Computed values

We ran B1WC on a Lu-for-Zr substitution in zirconium silicate (ZrSiO4) (I41/amd) (1 in 8) (remark: doubtful) and found that its total spin moment m_s of the cell is 0.250 Bohr magnetons and its largest atomic spin magnetic moment is 0.019 Bohr magnetons.
When the (100) surface of AlBP2 (Pmn21) (5.2 Å film) is calculated with SCAN+rVV10, the electron affinity (EA) is 4.89 eV.
We ran HSE06 on the (0001) face of HfTa2Nb2 (R-3m) (9.5 Å film) and found that its WF is 3.98 eV.
We ran PBEsol on the (110) face of Co3Al (Fm-3m) (5.9 Å film) and found that its average nearest-neighbour interatomic distance is 2.374 angstrom, its slab thickness d between the centres of the outermost atoms is 4.330 angstrom and its shortest interatomic distance d_min is 2.336 angstrom.